1. gaseous Pt(CO)2(PH3), name: dicarbonyl(phosphine)platinum: ωB97M-V//ωB97X-D3(BJ) cation relaxation energy (E$_{relaxed}$ − E$_{neutral}$ geometry) -0.87 eV, anion relaxation energy (E$_{relaxed}$ − E$_{neutral}$ geometry) -0.14 eV